formula & case & functional & remark & result \\
\hline
the aqueous cleavage of the Si-N bond of Si(NH2)2-NH in the ring Si(NH2)2NH(SiH2NH)2 (a cluster model of silicon nitride) by acid hydrolysis with H3O⁺ & 3 further explicit waters, etchant at 1 mol/L, associative path & ωB97M-V/SMD//B3LYP-D4 & this method missed its lab check & electronic energy of adduct INT3 minus the sum of the electronic energies of the isolated reactants -144.3 kJ/mol; ΔE$_{elec}$ of hydrogen-transfer TS4 relative to infinitely separated reactants -76.7 kJ/mol; electronic energy change from the separate reactants to the fourth intermediate (adduct) -78.2 kJ/mol; electronic energy of the fifth transition state relative to the separated reactants (H transfer) -75.7 kJ/mol; electronic energy ΔE of intermediate 5 (adduct) with respect to the free reactants -100.5 kJ/mol; electronic energy of the sixth transition state relative to the separated reactants (Si-N breaks) -89.4 kJ/mol \\
hydrolysis in aqueous acid (H$_{3}$O⁺) of the silicon–nitrogen bond of SiH(NH$_{2}$)$_{2}$-NHSiH$_{3}$ (a cluster representing hydrogen-rich nitride or polysilazane) & 3 additional explicit water molecules, 1 M etchant, associative mechanism & ωB97M-V/SMD//B3LYP-D4 & this method missed its lab check & electronic energy of adduct INT3 minus the sum of the electronic energies of the isolated reactants -156.9 kJ/mol; electronic energy of the fourth transition state relative to the separated reactants (Si-O forms) -117.0 kJ/mol; electronic energy change from the separate reactants to the fourth intermediate (adduct) -128.2 kJ/mol; electronic energy of the fifth transition state relative to the separated reactants (3 H transfers) -95.8 kJ/mol; electronic energy ΔE of intermediate 5 (adduct) with respect to the free reactants -175.6 kJ/mol; electronic energy of the sixth transition state relative to the separated reactants (Si-N breaks) -153.4 kJ/mol \\
aqueous cleavage of the Si-O bond of Si-OH at a corner of the cage Si4O6, whose other corners bear H (a cluster model of SiO2) by F⁻ & 3 additional explicit water molecules, 1 M etchant, associative mechanism & ωB97M-V/SMD//B3LYP-D4 & this method missed its lab check & electronic energy of adduct INT3 minus the sum of the electronic energies of the isolated reactants -70.8 kJ/mol; electronic energy of the fourth transition state (Si–O bond breaking) with respect to the isolated reactants -58.5 kJ/mol \\
breaking of the Y-O bond in a cluster model of Y$_{2}$O$_{3}$, Y(OH)F(H$_{2}$O)-OY(OH)$_{2}$(H$_{2}$O), on reaction with H$_{3}$PO$_{4}$ in the aqueous phase & 3 additional explicit waters, etchant concentration 1 mol/L, via initial coordination of the entering group to the metal & ωB97M-V/SMD//B3LYP-D4 & this method missed its lab check; includes the metal's uptake of water; the metal may hold too few waters; forms with a further bridge, which can be much lower, were left out & electronic energy of the third intermediate relative to the separated reactants (with the bond whole and a new group other than water on the metal) -252.6 kJ/mol; ΔE$_{elec}$ of the product complex vs. separated reactants -244.1 kJ/mol \\